| crystal | system | theory | remark | ΔEB(Ga 2p3/2) relative to the substrate line [eV] |
|---|---|---|---|---|
| fluorinated β-Ga2O3(010) with 2.9 terminal F/nm² and 8.7 bridging F/nm² | surface Ga atom (bonded to 2 O and 2 F, and to Cl of the adsorbate; 1.2 Å below the adsorbate-free surface's top heavy atom) beside reacted HfCl4 (split into Cl3Hf (on F and Ga) and Cl (on Ga)), adsorbed at an areal density of 0.73/nm² | HSE06 ΔSCF on r2SCAN+rVV10 geometries | its lab check passed, but had no case like this; the surface is metastable, as it has a lower form; other products may be lower | 0.51 |